DFT results

formula; symmetry; system; method; result
Ta3Al2C; P4132; Be substituting for Al, 1 in 8; PET-MAD-S 1.6 (machine-learned potential); substitution energy 0.63 eV
MnRu3Ir2; P2/m; -; PET-OMat-S (machine-learned potential); "shear modulus (Hill average) 179.2 GPa; Young's modulus (Hill average) 426.9 GPa; highest zone-centre vibration of the computed cell 246.2 cm⁻¹; energy of mixing from MnIr5 and MnRu5 in the P2/m structure -30.90 meV/atom; Poisson's ratio (Hill average) 0.191; longitudinal speed of sound in a polycrystal 5.590 km/s"